First-principles data

Calculations on ordered Ga0.4Al0.6(010) surface (C2/m) (10.3 Å film) with GGA-PBE (remark: doubtful) yield a N(E) within ~0.2 eV of E_F of 0.491 states/eV per atom.